At the r²SCAN + spin-orbit coupling level, electrons in Cd(CH4N2S)2(SCN)2·2H2O in P-1 shows a highest power factor over relaxation time (300 K) of 13 ×10¹⁰ W/(m K² s), a highest power factor over relaxation time (600 K) of 17 ×10¹⁰ W/(m K² s) and a highest power factor over relaxation time (900 K) of 16 ×10¹⁰ W/(m K² s).
According to HSE06 + spin-orbit coupling, electrons in CdZnS$_{2}$ in I$\bar{4}$2d, No. 122 has a highest power factor over relaxation time (300 K) of 1.7 ×10¹⁰ W/(m K² s), a highest power factor over relaxation time (600 K) of 4.8 ×10¹⁰ W/(m K² s) and a highest power factor over relaxation time (900 K) of 8.6 ×10¹⁰ W/(m K² s).
According to r²SCAN + spin-orbit coupling, electrons in GaZr$_{2}$(PO$_{4}$)$_{3}$ in R$\bar{3}$c, No. 167 (remark: The electrons are so heavy that they may hop rather than move in bands, which the calculation assumes) has a highest power factor over relaxation time (300 K) of 7.7 ×10¹⁰ W/(m K² s), a highest power factor over relaxation time (600 K) of 7.9 ×10¹⁰ W/(m K² s) and a highest power factor over relaxation time (900 K) of 8.4 ×10¹⁰ W/(m K² s).
According to r²SCAN + spin-orbit coupling, electrons in Lu$_{2}$Ge$_{2}$O$_{7}$ (lutetium digermanate) in P4$_{1}$2$_{1}$2, No. 92 has a highest power factor over relaxation time (300 K) of 2.7 ×10¹⁰ W/(m K² s), a highest power factor over relaxation time (600 K) of 7.4 ×10¹⁰ W/(m K² s) and a highest power factor over relaxation time (900 K) of 14 ×10¹⁰ W/(m K² s).